Simulation summary

Crystal	Symmetry	System	Functional	Remark	Result
Sr2PtAgAs2	P-6m2	neutral Ag on the As site (Ag_As) (next to 3 Ag), 24 atoms per supercell	DFT (PBE)	doubtful: the average over energy may be far from the value at the Fermi level itself, and can even change the other way	density of electronic states g(E) within roughly 0.4 eV on either side of the Fermi level 0.284 states/eV per atom
HfZrV2H8	R-3m	-	LAK	-	density of electronic states g(E) within roughly 0.4 eV on either side of the Fermi level 0.306 states/eV per atom; spin polarisation of the electronic states near the Fermi level 24.51 %
Si3C	P-4m2	Al substituting for Si (Al_Si) (next to 4 Si), 16.7% Al substitution	GFN1-xTB (tight binding)	doubtful: it relaxed to a cell whose proportions differ from the given one's by over 8%	density of electronic states g(E) within roughly 0.4 eV on either side of the Fermi level 0.310 states/eV per atom
Co2CuS4	Fd-3m	-	DFT-LDA	-	density of electronic states g(E) within roughly 0.4 eV on either side of the Fermi level 0.516 states/eV per atom
HfTaNb4N6	Pm	-	r2SCAN+SOC	-	density of electronic states g(E) within roughly 0.4 eV on either side of the Fermi level 0.272 states/eV per atom
RuNbO4	Cmmm	-	DFT (r2SCAN)	-	density of electronic states g(E) within roughly 0.4 eV on either side of the Fermi level 0.576 states/eV per atom
TaSe2 (tantalum diselenide)	P63/mmc	-	DFT-LDA	doubtful	density of electronic states g(E) within roughly 0.4 eV on either side of the Fermi level 0.650 states/eV per atom
In2CO	P3m1	neutral vacancy on the C sublattice (V_C), 36 atoms per supercell	DFT (PBE)	doubtful: the average over energy may be far from the value at the Fermi level itself, and can even change the other way	density of electronic states g(E) within roughly 0.4 eV on either side of the Fermi level 0.144 states/eV per atom